Simulation summary

Compound  System  Method  Remark  Segregation energy from an interstitial site in bulk RuAl (negative if bound) (most stable site) [eV]
interstitial O at the coincidence interface of RuAl(110) with O-terminated α-quartz SiO2(0001)  area per solute 1.26 nm², supercell with 10:6 surface cells, rotation angle 0°, in-plane strains in SiO₂ of 1.1% and -1%  DFT (PBEsol)  not checked against measurements; an idealized interface, with no sites tried inside the SiO2; the partner has distorted; the interface was relaxed in a higher electronic state  -3.15